Calculated properties

r2SCAN+rVV10 with PBEsol's Born charges and ε∞ gives rutile TiO2 with 2 Ti replaced by Al and 2 O by F in a supercell of 8 formula units (most stable configuration found, fully relaxed cell, monoclinic Cm, parent rutile axes with a ≤ b, monodomain, constant strain, T = 0 K) (remark: this method missed its lab check; undoped rutile TiO2 comes out much too soft) a mean static permittivity of 49.6, a static permittivity along a of 41.6, a static permittivity along b of 41.6 and a static permittivity along c of 65.6. DFT (r2SCAN) predicts that an extra Na atom in amorphous Ta50Si20N30 (relaxed from the largest voids, mean over sites) (remark: not checked against measurements; a learned potential made the glass) has a solution energy (against bulk Na) of 1.04 eV.